Simulation summary

r²SCAN gives the (0 1 1) surface of AuGa in Pnma (remark: on (011), nearest to Ga) an energy of dissociatively adsorbed CO2 with adjacent fragments, using the r²SCAN functional of 0.94 eV.
r²SCAN gives the (0001) surface of D019 Co3Pt in P63/mmc (remark: on (0001), next to Co) an energy of dissociatively adsorbed CO2 with adjacent fragments, using the r²SCAN functional of -0.43 eV.